Computed values

Within r²SCAN, Sr3Ca4Sn3N2 (space group Cmmm) is found to have a R(450 nm) of 38 %, a R(550 nm) of 40 %, a R(633 nm) of 36 % and a R(650 nm) of 38 %.